{"formula": "WSe₂:Ta ([Ta] = 10^19.85 cm⁻³, growth temperature 600 °C, anion share 0.15)", "xc": "Our DFT code (r2SCAN)", "common logarithm of the number of holes per cubic centimeter": 19.85, "dopant chemical potential relative to saturation [eV]": -0.293}
{"formula": "GaSb:Mg ([Mg] = 10^18.82 cm⁻³, growth temperature 700 °C, anion share 0.6)", "xc": "Our DFT code (r2SCAN)", "common logarithm of the number of holes per cubic centimeter": 18.92, "acceptor transition level relative to the VBM [eV]": 0.0102, "log₁₀(compensating charge density/cm⁻³)": 13.06, "dopant chemical potential relative to saturation [eV]": -0.404}
{"formula": "MoSe₂:Nb ([Nb] = 10^18 cm⁻³, growth temperature 900 °C, anion share 0.7)", "xc": "VASP (PBEsol with hybrid band edges)", "common logarithm of the number of holes per cubic centimeter": 17.32, "acceptor transition level relative to the VBM [eV]": 0.147, "log₁₀(solubility/cm⁻³)": 20.56, "dopant chemical potential relative to saturation [eV]": -1.16}
{"formula": "CdTe:Ag ([Ag] = 10^17.4 cm⁻³, growth temperature 300 °C, anion share 0.8)", "xc": "Our DFT code (r2SCAN)", "common logarithm of the number of holes per cubic centimeter": 17.27, "log₁₀(solubility/cm⁻³)": 18.86, "dopant chemical potential relative to saturation [eV]": -0.297}
{"formula": "magnesium-doped CuAlO₂ with a dopant concentration of 10^20.6 cm⁻³, annealed at 600 °C after growth at 910 °C, an anion share of 0.7, a copper share of 1 and a hydrogen partial pressure of 10^0 bar", "xc": "Our DFT code (r2SCAN)", "remark": "hydrogen from H2 or its compound with the anion, whichever gives it the lower chemical potential", "common logarithm of the number of holes per cubic centimeter": 19.00, "log₁₀(compensating charge density/cm⁻³)": 12.56, "dopant chemical potential relative to saturation [eV]": -0.583}
{"formula": "GaSe with 50% InSe, doped with 10^17.55 cm⁻³ Cd, grown at 650 °C with anion share 1", "xc": "VASP (PBEsol with hybrid band edges)", "common logarithm of the number of holes per cubic centimeter": 16.45, "log₁₀(compensating charge density/cm⁻³)": 17.25, "dopant chemical potential relative to saturation [eV]": 0.0829}
{"formula": "BAs:Be ([Be] = 10^19.34 cm⁻³, growth temperature 875 °C, anion share 1)", "xc": "Our DFT code (r2SCAN)", "common logarithm of the number of holes per cubic centimeter": 19.34, "acceptor transition level relative to the VBM [eV]": 0.0464, "log₁₀(solubility/cm⁻³)": 19.47, "dopant chemical potential relative to saturation [eV]": -0.0603}
{"formula": "GaSb, doped with 10^19.65 cm⁻³ Zn and 10^17.55 cm⁻³ Te, grown at 600 °C with anion share 1 and 10^−1 bar of hydrogen, annealed at 400 °C", "xc": "VASP (PBEsol with hybrid band edges)", "common logarithm of the number of holes per cubic centimeter": 19.65, "log₁₀(compensating charge density/cm⁻³)": 17.35, "log₁₀(solubility/cm⁻³)": 20.42, "dopant chemical potential relative to saturation [eV]": -0.307}
{"formula": "GaAs:Be ([Be] = 10^20.5 cm⁻³, growth temperature 1000 °C, anion share 0.67)", "xc": "VASP (PBEsol with hybrid band edges)", "common logarithm of the number of holes per cubic centimeter": 20.31, "acceptor transition level relative to the VBM [eV]": 0.0202, "log₁₀(solubility/cm⁻³)": 20.71, "dopant chemical potential relative to saturation [eV]": -0.0481}
{"formula": "Ge grown at 700 °C and doped with Al to 10^20.02 cm⁻³", "xc": "VASP (PBEsol with hybrid band edges)", "common logarithm of the number of holes per cubic centimeter": 20.02, "acceptor transition level relative to the VBM [eV]": 0.00694, "log₁₀(compensating charge density/cm⁻³)": 13.24, "log₁₀(solubility/cm⁻³)": 20.23, "dopant chemical potential relative to saturation [eV]": -0.115}
{"formula": "WS₂:Ta ([Ta] = 10^20.6 cm⁻³, growth temperature 800 °C, anion share 1)", "xc": "VASP (PBEsol with hybrid band edges)", "common logarithm of the number of holes per cubic centimeter": 20.60, "dopant chemical potential relative to saturation [eV]": 0.440}
{"formula": "SnSe:Na ([Na] = 10^17 cm⁻³, growth temperature 490 °C, anion share 1)", "xc": "HSE (33% exact exchange) defect energies in mass action", "common logarithm of the number of holes per cubic centimeter": 18.99, "dopant chemical potential relative to saturation [eV]": -0.470}